Simulation summary

Pr4PdO7 in C2/m, #12 by r²SCAN+rVV10 (remark: or more) => mh* along the heaviest direction 50 m₀